First-principles data

DFT-PBEsol run on Co3Pt2 (P-3m1) finished: formation energy = 0.08 eV/atom
DFT-PBEsol run on Y5ScFe2O2 (Amm2) (remark: doubtful) finished: formation energy = -1.18 eV/atom
DFT-r2SCAN run on BaFeCoP2 (C2) finished: formation energy = -0.82 eV/atom
PET-OMAD-S (machine-learned potential) run on ordered TaMo0.75W0.25 (P4/mmm) finished: formation energy = -0.15 eV/atom
PET-OMAD-S (machine-learned potential) run on Cd2HgMg2S4Se (C2), C2 configuration, 56% heteroatomic pairs finished: formation energy = -0.78 eV/atom
r2SCAN+D3(BJ) run on CI2Se4 (Pna21) (remark: doubtful: it relaxed to a cell whose proportions differ from the given one's by over 8%) finished: formation energy = 0.12 eV/atom
DFT-PBEsol run on RuCoNi2 (Imm2) finished: formation energy = 0.13 eV/atom
PET-OMAD-S (machine-learned potential) run on Sc4SnTe4 (C2/m) finished: formation energy = -1.10 eV/atom
DFT-HSE06 run on Ti5Fe4Au (P4/mmm) (remark: doubtful: it includes the strain energy of another functional's geometry) finished: formation energy = -0.03 eV/atom
MACE-MPA-0 (machine-learned potential) run on Ga2B3NSb4 (R3m) finished: formation energy = 0.48 eV/atom
DFT-r2SCAN run on EuSe2 (I4/mmm) finished: formation energy = -1.60 eV/atom
DFT-HSE06 run on Pt2FeNi (Imm2) (remark: doubtful: it includes the strain energy of another functional's geometry) finished: formation energy = -0.35 eV/atom
DFT-r2SCAN run on SnZn3Se4 (I4/mmm) finished: formation energy = -0.46 eV/atom
rSCAN run on BaYLiSSe2 (Cmcm) (remark: doubtful: it includes the strain energy of another functional's geometry) finished: formation energy = -2.18 eV/atom
DFT-PBEsol run on MgScTa (I4mm) finished: formation energy = 0.12 eV/atom
r2SCAN+D3(BJ) run on Mg3Cu3P4 (P-43m) (remark: doubtful: it includes the strain energy of another functional's geometry) finished: formation energy = -0.25 eV/atom